wurtzite-stannite Cu2MgSiSe4, antisite copper on the magnesium sublattice (CuMg) by r2SCAN with HSE06 band edges -> charge-state transition level (−/0) referenced to the VBM 0.12 eV, charge-state transition level (−/0) under the CBM 1.98 eV
tetradymite-type Sb2Te2Se (#166), tellurium vacancy (VTe) by r2SCAN+rVV10 with HSE06 band edges (remark: further charges may be stable) -> charge-state transition level (0/2+) referenced to the VBM 0.17 eV, charge-state transition level (0/2+) under the CBM 0.17 eV
La3Au3Bi4 (#220), antisite gold on the lanthanum sublattice (AuLa) by r2SCAN+rVV10 with HSE06 band edges -> charge-state transition level (−/0) referenced to the VBM 0.14 eV, charge-state transition level (−/0) under the CBM 0.64 eV, charge-state transition level (2−/−) referenced to the VBM 0.20 eV, charge-state transition level (2−/−) under the CBM 0.57 eV
ZnTe (F-43m), vacancy of Te next to a vacancy of Zn by HSE06 -> charge-state transition level (2−/0) referenced to the VBM 1.59 eV, charge-state transition level (2−/0) under the CBM 0.65 eV
MgGa2O4 (#91), oxygen self-interstitial (O_i) by HSE06 (remark: further charges may be stable) -> charge-state transition level (0/+) referenced to the VBM 1.39 eV, charge-state transition level (0/+) under the CBM 3.37 eV, charge-state transition level (2−/0) referenced to the VBM 4.06 eV, charge-state transition level (2−/0) under the CBM 0.69 eV
monoclinic ZrO2 (#14), nitrogen-aluminum pair (NO–AlZr) by PBE0 (remark: the host may rearrange around Al_Zr–N_O(0)) -> charge-state transition level (0/2+) referenced to the VBM 2.82 eV, charge-state transition level (2−/0) referenced to the VBM 2.91 eV
SrSiN2 (P21/c), Si on N's site, site 4e at 0.28 0.73 0.12 by HSE06 (remark: further charges may be stable) -> charge-state transition level (0/3+) referenced to the VBM 0.88 eV, charge-state transition level (0/3+) under the CBM 3.20 eV, charge-state transition level (−/0) referenced to the VBM 1.73 eV, charge-state transition level (−/0) under the CBM 2.34 eV
HgCd3Te4 (I-42m), Te on Hg's site by DD-RSH-CAM (remark: further charges may be stable) -> charge-state transition level (+/2+) referenced to the VBM 0.25 eV, charge-state transition level (+/2+) under the CBM 1.22 eV, charge-state transition level (0/+) referenced to the VBM 0.51 eV, charge-state transition level (0/+) under the CBM 0.96 eV, charge-state transition level (2−/0) referenced to the VBM 1.38 eV, charge-state transition level (2−/0) under the CBM 0.09 eV
cubic GaAs, gallium-copper pair (GaAs–CuGa) by r2SCAN (remark: Cu_Ga–Ga_As(+2) can rearrange into a lower defect; Cu_Ga–Ga_As can rearrange into a lower defect) -> charge-state transition level (0/2+) referenced to the VBM 0.12 eV
KCu2NbSe4 (Ama2), F on Se's site, site 4b at 0.25 0.29 0.49 by r2SCAN+rVV10 with HSE06 band edges -> charge-state transition level (0/+) referenced to the VBM 1.31 eV, charge-state transition level (0/+) under the CBM 0.90 eV, charge-state transition level (−/0) referenced to the VBM 1.89 eV, charge-state transition level (−/0) under the CBM 0.32 eV
ordered Mg0.25Zn0.75S (#121), nitrogen atom occupying a sulfur lattice site (NS) by HSE06 -> charge-state transition level (−/0) referenced to the VBM 0.54 eV, charge-state transition level (−/0) under the CBM 3.08 eV
HgCdSeS (R3m), F on S's site by r2SCAN+rVV10 with HSE06 band edges -> charge-state transition level (0/+) referenced to the VBM 0.69 eV, charge-state transition level (0/+) under the CBM 0.01 eV
Ca2Bi2Se5 (#164), tin atom occupying a bismuth lattice site (SnBi) by HSE06 -> charge-state transition level (0/+) referenced to the VBM 0.58 eV, charge-state transition level (0/+) under the CBM 0.86 eV, charge-state transition level (−/0) referenced to the VBM 0.62 eV, charge-state transition level (−/0) under the CBM 0.82 eV
α-MoO3, hydrogen interstitial (H_i) by HSE06 (remark: further charges may be stable) -> charge-state transition level (0/+) referenced to the VBM 2.48 eV, charge-state transition level (0/+) under the CBM 1.06 eV
ordered ZnGe0.5Si0.5N2 (#82), lithium atom occupying a zinc lattice site (LiZn), site 2c at 0 0.5 0.25 by r2SCAN with HSE06 band edges (remark: further charges may be stable) -> charge-state transition level (−/0) referenced to the VBM 0.73 eV, charge-state transition level (−/0) under the CBM 3.27 eV
Rb2(OH)Br (#11), rubidium vacancy (VRb), site 2e at 0.21 0.25 0.38 by HSE06 (remark: further charges may be stable) -> charge-state transition level (−/0) referenced to the VBM 0.88 eV, charge-state transition level (−/0) under the CBM 4.17 eV
β-Si3N4, phosphorus-phosphorus pair (PSi–PSi) by r2SCAN (remark: some electrons of P_Si–P_Si(-4) may be the host's own; P_Si–P_Si(-4) may not be converged; P_Si–P_Si(-6) may not be converged; some electrons of P_Si–P_Si(-6) may be the host's own) -> charge-state transition level (6−/4−) referenced to the VBM 4.99 eV
GeS2 (#137), antimony atom occupying a germanium lattice site (SbGe) by r2SCAN+rVV10 with HSE06 band edges -> charge-state transition level (0/+) referenced to the VBM 1.12 eV, charge-state transition level (0/+) under the CBM 1.14 eV, charge-state transition level (−/0) referenced to the VBM 1.36 eV, charge-state transition level (−/0) under the CBM 0.91 eV
CaF2 (#62), sulfur atom occupying a fluorine lattice site (SF), site 4c at 0.48 0.25 0.84 by HSE06 (remark: further charges may be stable) -> charge-state transition level (−/0) referenced to the VBM 4.62 eV, charge-state transition level (−/0) under the CBM 5.40 eV
RbPaS3 (#221), hydrogen interstitial (H_i) by DD-RSH-CAM -> charge-state transition level (0/+) referenced to the VBM 1.35 eV, charge-state transition level (0/+) under the CBM 0.94 eV
diamond-cubic Ge, substitutional sulfur atom (SGe) by r2SCAN -> charge-state transition level (+/2+) referenced to the VBM 0.04 eV, charge-state transition level (0/+) referenced to the VBM 0.27 eV [expt.: Ge (Fd-3m): defect level below the conduction band 280 meV (for S, double donor, neutral state D0 (0/+), substitutional), defect level below the conduction band 0.3 eV (for S, donor (+/0), substitutional)]
Ca3Al2P4 (#15), phosphorus vacancy (VP), site 8f at 0.16 0.09 0.94 by r2SCAN with HSE06 band edges -> charge-state transition level (2+/3+) referenced to the VBM 0.04 eV, charge-state transition level (2+/3+) under the CBM 1.89 eV, charge-state transition level (+/2+) referenced to the VBM 0.18 eV, charge-state transition level (+/2+) under the CBM 1.75 eV, charge-state transition level (0/+) referenced to the VBM 1.40 eV, charge-state transition level (0/+) under the CBM 0.53 eV
Mg2HgS3 (Fdd2), N on S's site, site 16b at 0 0.25 0.37 by HSE06 -> charge-state transition level (2+/3+) referenced to the VBM 0.25 eV, charge-state transition level (2+/3+) under the CBM 2.50 eV, charge-state transition level (+/2+) referenced to the VBM 0.69 eV, charge-state transition level (+/2+) under the CBM 2.06 eV, charge-state transition level (−/+) referenced to the VBM 0.93 eV, charge-state transition level (−/+) under the CBM 1.82 eV
orthorhombic Sr2ScGaO5, magnesium atom occupying a scandium lattice site (MgSc) by r2SCAN with HSE06 band edges (remark: further charges may be stable) -> charge-state transition level (−/0) referenced to the VBM 0.99 eV, charge-state transition level (−/0) under the CBM 3.51 eV
ordered Cd0.2Zn0.8O (#119), aluminum atom occupying a zinc lattice site (AlZn), site 4e at 0 0 0.39 by HSE06 -> charge-state transition level (0/+) referenced to the VBM 1.86 eV, charge-state transition level (0/+) under the CBM 0.02 eV
Ca3In2As4 (#58), carbon atom occupying an arsenic lattice site (CAs), site 4g at 0.26 0.57 0 by HSE06 -> charge-state transition level (−/0) referenced to the VBM 0.01 eV, charge-state transition level (−/0) under the CBM 0.86 eV
K3Na2SnP3 (#64), antisite sodium on the tin sublattice (NaSn) by r2SCAN+rVV10 with HSE06 band edges (remark: further charges may be stable) -> charge-state transition level (+/2+) referenced to the VBM 0.41 eV, charge-state transition level (+/2+) under the CBM 1.41 eV, charge-state transition level (−/+) referenced to the VBM 0.48 eV, charge-state transition level (−/+) under the CBM 1.34 eV, charge-state transition level (3−/2−) referenced to the VBM 1.74 eV, charge-state transition level (3−/2−) under the CBM 0.08 eV
CdZnTe2 (P3m1), Li on Zn's site by HSE06 -> charge-state transition level (−/0) referenced to the VBM 0.08 eV, charge-state transition level (−/0) under the CBM 1.61 eV
chalcopyrite MgSiP2, arsenic atom occupying a silicon lattice site (AsSi) by HSE06 -> charge-state transition level (0/+) referenced to the VBM 1.76 eV, charge-state transition level (0/+) under the CBM 0.25 eV
Na2CuH3 (Cmce), Sm on Na's site, site 8f at 0 0.05 0.15 by DD-RSH-CAM (remark: 4f levels left out) -> charge-state transition level (+/2+) referenced to the VBM 2.61 eV, charge-state transition level (+/2+) under the CBM 2.18 eV, charge-state transition level (0/+) referenced to the VBM 3.51 eV, charge-state transition level (0/+) under the CBM 1.29 eV, charge-state transition level (−/0) referenced to the VBM 3.92 eV, charge-state transition level (−/0) under the CBM 0.88 eV
CuAlTeS (#9), antisite copper on the aluminum sublattice (CuAl) by HSE06 -> charge-state transition level (−/0) referenced to the VBM 0.29 eV, charge-state transition level (−/0) under the CBM 2.19 eV, charge-state transition level (2−/−) referenced to the VBM 1.04 eV, charge-state transition level (2−/−) under the CBM 1.44 eV
Cu2MgTiS4 (#121), nickel atom occupying a magnesium lattice site (NiMg) by DD-RSH-CAM -> charge-state transition level (0/+) referenced to the VBM 0.63 eV, charge-state transition level (0/+) under the CBM 2.00 eV